r2SCAN+rVV10 gives orthorhombic Mg2SiO4 (101) on hexagonal MoTe2 (0001), coincidence cell 2 a work of separation of 0.472 J m-2, a smallest cross-interface atomic separation of 2.97 Å and an interface dipole of -0.193 eV.

r2SCAN+rVV10 gives tetragonal MgF2 (101) on orthorhombic InGaN2 (110) [wurtzite (10-10)] a work of separation of 0.665 J m-2, a smallest cross-interface atomic separation of 2.04 Å and an interface dipole of 0.168 eV.

r2SCAN+rVV10 gives rhombohedral NiS (10-11) on tetragonal La2Pd2O5 (110) (remark: this method failed a lab check: work of separation) a work of separation of 1.35 J m-2.

r2SCAN+rVV10 gives cubic Xe (100) on anti-K2NiF4-type Ca4Bi2O (001) a work of separation of 0.148 J m-2, a smallest cross-interface atomic separation of 3.48 Å and an interface dipole of -0.343 eV.

r2SCAN+rVV10 predicts that Pnma Sb2Se3(100) on I41/a SrWO4(001) has a work of separation of 0.272 J m-2, a smallest cross-interface atomic separation of 2.90 Å and an interface dipole of -0.0751 eV.

r2SCAN+rVV10 gives cubic YIr2 (110) on face-centered cubic Al (110) a work of separation of 4.53 J m-2, a smallest cross-interface atomic separation of 2.36 Å and a ΔΦ (YIr2 relative to Al) of 0.296 eV.

r2SCAN+rVV10 predicts that orthorhombic Ca2Sn (100) on hexagonal AlN (10-10) has a work of separation of 1.68 J m-2, a smallest cross-interface atomic separation of 2.37 Å and an interface dipole of -0.881 eV.

r2SCAN+rVV10 gives MAX-phase V2GaC (0001) on bcc Cr (100), coincidence cell 2 a work of separation of 3.81 J m-2, a smallest cross-interface atomic separation of 2.41 Å and a ΔΦ (V2GaC relative to Cr) of 1.03 eV.